Simulation summary

Formula & Space group & System & Functional & Remark & Formation energy E$_f$ [eV] \\
\hline
Cl$_4$CsK$_2$Rb & P2/m & neutral Rb vacancy defect, 32-atom supercell, referenced to the pure elements & DFT-PBEsol & - & 5.1 \\
Mg5Sc4 & I4/mmm & neutral Sc-on-Mg antisite (next to 8 Mg and 4 Sc), 27-atom cell, Sc-rich & DFT (r2SCAN) & - & 0.6 \\
Se$_3$SiTe$_3$Y$_8$ & R$\bar{3}$m & neutral Te on the Se site, 30-atom supercell, referenced to the pure elements & DFT (r2SCAN) & - & 1.2 \\
Cd$_3$Se$_2$Te$_2$Zn & Pmm2 & neutral Cd on the Te site (next to 4 Cd), 32-atom supercell, referenced to the pure elements & WC & doubtful: it includes the strain energy of another functional's geometry & 2.5 \\